Calculated properties

We ran r2SCAN+D3(BJ) on rhombohedral AuCuBr₆ [R3̄] (remark: doubtful: it includes the strain energy of another functional's geometry) and found that its formation enthalpy is -0.32 eV atom⁻¹. When hexagonal YZnGa [P6̄m2] is calculated with RPA@r2SCAN (remark: doubtful: it includes the strain energy of another functional's geometry), the formation enthalpy is -0.61 eV atom⁻¹.